With r²SCAN, we obtain for AuCu6Si in P-6m2 a phonon-limited in-plane resistivity ρab at 300 K of 11.56 μΩ-cm, a ρc (phonon-limited, 300 K) of 6.710 μΩ-cm, an electron-phonon coupling constant λ of 0.282 and an electron mean free path at 300 K of 13.65 nm.

Calculations on Ir3Au in R-3m, no. 166 (+2% biaxial (0001) strain at constant perpendicular cell length) with r²SCAN (remark: without LO-TO splitting) yield a highest Γ-point phonon frequency of 191 cm-1.

With PBEsol, we obtain for Zn2SbTe in P-6m2, no. 187 (remark: without LO-TO splitting) a highest Γ-point phonon frequency of 133 cm-1.

With PET-OMat-S (machine-learned potential), we obtain for NbCoRuSi2 in I-4m2, no. 119 a Hill shear modulus of 87.65 GPa, a Young's modulus E in the Hill approximation of 229.5 GPa, a C11 of 305.7 GPa, a C12 of 146.1 GPa, a C13 of 133.7 GPa and a C33 of 367.4 GPa.